First-principles data

PBE predicts that K2Na3Ag3Se4 [Cm] has a mean separation ⟨d⟩ between silver and its 9 closest neighbors of 3.142 Å and a mean separation ⟨d⟩ between sodium and its 9 closest neighbors of 3.199 Å.